DFT results

When the band of the O-H stretch of OH bonded to Si (3 modes per cell) at the reacting site before the step O-H* + Hf(OMe)4 → O-Hf(OMe)3* + MeOH on low-cristobalite SiO2(101) (single-silanol coverage: 4.9 nm⁻²) (simulation cell of 1.6 nm²) is calculated with rev-vdW-DF2 (remark: such values missed their lab check in r2SCAN+rVV10), the intensity-weighted average harmonic wavenumber is 3622 1/cm.
We ran LAK on r2SCAN geometries on an O atom (bonded to 2 Ga and 1 Zn; 3.63 Å from the defect) at an O vacancy holding one H (charge +1; as H on metal; the missing O was bonded to 1 In and 2 Zn; nearest metals Zn at 2.0 Å, In at 2.1 Å, Zn at 2.3 Å, Ga at 2.8 Å and Ga at 3.0 Å) in amorphous InGaZnO4 (remark: such values missed their lab check; a learned potential made the glass) and found that its ¹⁷O QCC (C_Q) is 5.81 MHz.
We ran r2SCAN meta-GGA on the near-interfacial N-on-O defect (H added) in Al2O3 (amorphous) on In2O3(001) (bixbyite) (at a depth of 0.1 Å from interface 1 in bixbyite In2O3) (remark: one site in one model; not checked against measurements) and found that its reaction energy of defect passivation against H2 molecules, with EF half the band gap below the conduction band edge of bixbyite-structured In2O3 (negative for an exothermic reaction) is -2.41 eV.
We ran PBEsol on HSE06 geometries on the V_Zn defect in B4 ZnO (charge -1, spin 1/2, about Cs symmetry, nucleus: O with 3 Zn at 2.00 to 2.01 Å, with the most spin) and found that its a_iso(¹⁷O) is -16.5 MHz, its anisotropic part b of the ¹⁷O hyperfine interaction (A∥ = a_iso + 2b) is -54.9 MHz, its ¹⁷O quadrupolar coupling constant CQ is -2.54 MHz and its Voronoi spin population of the atom is 0.384 electrons.
When the N_i defect in cubic Ir in Fm-3m is calculated with RPBE + defect scattering theory, the specific residual resistivity (dilute limit) is 3.87 μΩ cm per at.%.
When an isolated Ru atom adsorbed at the B-type ledge of Co(0001) (triangular microfacet geometry) is calculated with transition-state theory on RPBE (remark: the same calculation in r2SCAN+rVV10 missed its lab check on barriers), the edge-diffusion jump rate per path along the base of the step at 25 °C is 4.7e+06 s⁻¹, the edge-diffusion jump rate per path along the base of the step at 100 °C is 6.3e+07 s⁻¹, the edge-diffusion jump rate per path along the base of the step at 250 °C is 1.2e+09 s⁻¹ and the edge-diffusion jump rate per path along the base of the step at 400 °C is 6.3e+09 s⁻¹.
When tetragonal barium iridium phosphide BaIr2P2 in I4/mmm (DFT-r2SCAN optimised crystal structure) is calculated with HSE06 hybrid DFT, the ballistic-limit conductance per cross-sectional area, current crossing the (001) plane is 0.467 ×10¹⁵ S/m², the ballistic-limit conductance per cross-sectional area, current crossing the (100) plane is 0.491 ×10¹⁵ S/m², the ballistic-limit conductance per cross-sectional area, current crossing the (110) plane is 0.483 ×10¹⁵ S/m², the ballistic-limit conductance per cross-sectional area, current crossing the (101) plane is 0.494 ×10¹⁵ S/m² and the ballistic-limit conductance per cross-sectional area, current crossing the (111) plane is 0.487 ×10¹⁵ S/m².
We ran ωB97X-D3(BJ) on gaseous BH2I⁻ (doublet, anion of: iodoborane) and found that its distance from central B to ligand H is 1.204 angstrom, its boron–iodine distance is 2.269 angstrom, its θ(H–B–H) is 123 degrees, its smallest angle between B–H and B–I bonds at the same B atom is 110 degrees and its largest ∠H–B–I is 111 degrees.
We ran scalar-relativistic r2SCAN on an isolated Be⁰–Ne⁰ atom pair (lowest-energy electronic solution found, interaction potential in units of the bare nucleus–nucleus Coulomb energy) (remark: not checked against measurements) and found that its screening function Φ(R = 1.2 Å) is 0.00786, its screening function Φ(R = 1.3 Å) is 0.00599, its screening function Φ(R = 1.4 Å) is 0.00484, its screening function Φ(R = 1.5 Å) is 0.00409, its screening function Φ(R = 1.6 Å) is 0.00356 and its screening function Φ(R = 1.8 Å) is 0.00276.
When a C atom (in C5H5; bonded to H and 2 C, and to Cu of the surface; one of 4 alike) of the adsorbed product of the step RuCp2 → Ru(C5H5)* + C5H5* on bare Cu(111) (coverage 1.14 per nm²) is calculated with RPBE ΔSCF on r2SCAN+rVV10 geometries (remark: not checked against measurements; the product may have lower forms), the C 1s core-electron binding energy shift (ΔCEBE) from C attached to H, 2 C and Ru in an isolated RuCp2 molecule after adding the work function of the surface without adsorbate is -1.28 eV.
When the reaction Sb(CH3)3(g) → Sb(CH3)2* + CH3* (dissociative adsorption) at two bonded surface atoms (bare Si and bare Si) on otherwise hydrogen-covered silicon (110) surface (surface supercell of 1.25 nm²) is calculated with HSE06-D3(BJ)//r2SCAN+rVV10 (remark: r2SCAN+rVV10 missed its lab check on barriers), the surface reaction barrier from the adsorbed reactant, E_act is 1.83 eV, the ETS − E(separated reactants) is 0.25 eV and the energy barrier of the reverse step is 3.10 eV.
When the reaction Mo((CH3)3CN)2Cl2(g) + 1/3 O3(g) → Mo(s) + 2 CH3C(CH3)NH(g) + 1/2 C2H4(g) + CO(g) + 2 HCl(g) is calculated with rev-vdW-DF2 (remark: this method missed its lab check, putting depositions too far uphill), the electronic energy change of the reaction, ΔE is 1.99 eV, the reaction free energy at 200 °C with each gas at 1 bar is -1.50 eV, the reaction free energy at 300 °C with each gas at 1 bar is -2.15 eV and the reaction free energy at 400 °C with each gas at 1 bar is -2.79 eV.
When an In atom (with a share of the trapped electrons; neighbours O at 2.22, 2.30, 2.31 and 2.42 Å; nearest metal Ga at 2.57 Å; 2.07 Å from the defect) at an O vacancy holding one H (charge -1; as H on metal; the missing O was bonded to 2 In, 1 Ga and 1 Zn; nearest metals Ga at 1.9 Å, Zn at 1.9 Å, In at 2.1 Å, In at 2.3 Å and In at 3.7 Å) in amorphous In-Ga-Zn oxide (In:Ga:Zn = 3:1:2) is calculated with r2SCAN meta-GGA (remark: not checked against measurements; a learned potential made the glass; metals trap two of the electrons, and in HSE06 such forms are almost never as stable as charge +1; without the cell's charged background, about 0.2 eV higher per unit of positive charge; with the core hole its sign may differ), the In 1s BE shift (initial state only) vs. mean In BE of the defect-free film is 0.62 eV and the ΔEB(In 1s, initial state) with respect to the same site in the defect-free cell is -0.26 eV.
When a freestanding (001) thin film (t = 0.84 nm) of orthorhombic nickel silicide NiSi in Pnma (12 atomic layers thick, terminated on each side by Si 0.59 Å above the next Ni plane before relaxation, ordered top-side F adsorption at 5.9×10¹⁴ atoms/cm²) is calculated with RPBE on rescaled r2SCAN geometries, the N(EF) per atom of the conductor is 0.470 states/(eV atom).
We ran rev-vdW-DF2 on Ti(HN(CH3)2)Cp(NH) adsorbed on N/Ti-terminated TiN(100) (remark: this method missed its lab check) and found that its formation energy (reference phases: Ti(s), CH4(g), NH3(g), H2(g)) is 4.56 eV.
When randomly located oxygen interstitial defects (O_i) in cubic W in Im-3m (defect-to-lattice-site ratio 3.0:100) is calculated with DFT (PBEsol), the minimum O–O nearest-neighbor distance is 2.39 angstrom, the d_min(O–W) is 1.93 angstrom and the minimum W–W nearest-neighbor distance is 2.54 angstrom.
When Ag at the Σ7 (21-30)[0001] symmetric tilt grain boundary in hcp Ru (substituting on the most compressed Ru site, one solute atom per 0.61 nm²) is calculated with r2SCAN meta-GGA (remark: this method missed its lab check), the solute binding energy relative to a substitutional site in bulk Ru, negative if bound is -0.24 eV.
We ran RPBE on rescaled r2SCAN geometries on hexagonal tungsten carbide WC in P-6m2 (remark: not checked against measurements) and found that its bulk ballistic G/A along [10-10] (T = 300 K) is 0.275 ×10¹⁵ S/m².
We ran ωB97M-V//ωB97X-D3(BJ) on the gas-phase oxidative-addition pathway from IrCl(CO)2 + H2O to IrH(OH)Cl(CO)2 (remark: this method missed its lab check on transition metals' reaction enthalpies) and found that its ΔHr(T = 298 K) is -42.8 kJ mol⁻¹, its ΔG of reaction at 100 °C and 1 bar is 15.8 kJ mol⁻¹, its ΔG of reaction at 200 °C and 1 bar is 31.4 kJ mol⁻¹, its ΔG of reaction at 300 °C and 1 bar is 46.8 kJ mol⁻¹ and its ΔG of reaction at 400 °C and 1 bar is 61.9 kJ mol⁻¹.
We ran ωB97M-V/C-PCM//B3LYP-D4 on the aqueous cleavage of the Ga-O bond of Ga(OH)2(H2O)-OSn(OH)3 (a cluster model of an oxide of In, Ga, Zn or Sn, such as IGZO or ITO) by acid hydrolysis with H3O⁺ (3 extra explicit H2O, [etchant] = 1 M, hydrolysis pathway) (remark: this method missed its lab check; the change with temperature is unreliable; the metal has fewer neighbors than in many solids, so may react far more easily than its film; the metal may hold too few waters; ωB97M-V's barriers on metals are below measured ones; forms with a further bridge, which can be much lower, were left out) and found that its log10 k (Eyring, per bond, k in s⁻¹, 80 °C, 1 M etchant) is 3.1 and its log10 k (Eyring, per bond, k in s⁻¹, 160 °C, 1 M etchant) is 4.6.
When one impact of a neutral 50 eV Ar atom on bare monoclinic HfO2(-111) (incident along the normal, on a line that passes 0.83 Å from O 1.0 Å below the top and 1.46 Å from Hf 1.5 Å below the top, slab at 0 K) is calculated with r2SCAN molecular dynamics (remark: one trajectory, not a mean), the maximum Ar penetration depth (measured from the highest target atom, negative above it) is 2.84 angstrom, the r_min(projectile–Hf) over the trajectory is 1.64 angstrom, the r_min(projectile–O) over the trajectory is 1.52 angstrom, the energy of the most energetic O recoil in the target is 13.49 eV and the energy of the most energetic Hf recoil in the target is 6.91 eV.
When the reaction 2 RuCl4(g) + 3 SiHCl3(g) + 7 H2(g) → Ru2Si3(s) + 17 HCl(g) is calculated with r2SCAN+rVV10//rev-vdW-DF2 (remark: this method missed its lab check, putting depositions too far uphill), the electronic energy change of the reaction, ΔE is 0.22 eV, the reaction free energy at 200 °C with each gas at 1 bar is -2.97 eV, the reaction free energy at 300 °C with each gas at 1 bar is -3.64 eV and the reaction free energy at 400 °C with each gas at 1 bar is -4.30 eV.
We ran ωB97M-V//ωB97X-D3(BJ) on gaseous SiCl3(StBu) (name: (tert-butanethiolato)trichlorosilane) and found that its C-centred 2p character of the orbital holding the additional electron in the fragmented anion is 71 %, its H-centred 1s character of the orbital holding the additional electron in the fragmented anion is 26 % and its root-mean-square (RMS) radius of the attached electron's orbital in the fragmented anion is 1.6 angstrom.
We ran r2SCAN meta-GGA on S substituting for Ni at the metastable form of the coincidence interface of Si-terminated NiSi2(111) with N-terminated TiN(111) (one solute atom per 0.88 nm², matched at 7:12 surface cells, rotated by 10.9°, TiN strained by -2.8% and -2.8%) (remark: not checked against measurements; an idealized interface, with no sites tried inside the TiN; the clean interface may be only metastable) and found that its segregation energy at the most stable site, relative to a substitutional site in bulk NiSi2 (negative = favorable segregation) is -3.40 eV.